Simulation summary

Q: What does r²SCAN give for phosphorus in an interstitial position (P_{i}) in AlMo3 (Pm-3n, No. 223) (in 1 bar PH3 + 1 bar H2, provided no compound precipitates) (remark: not checked against measurements)?
A: The log10 of the solubility in P atoms per host atom (100 °C) is -56.7, the log10 of the solubility in P atoms per host atom (400 °C) is -31.0 and the log10 of the solubility in P atoms per host atom (800 °C) is -18.9.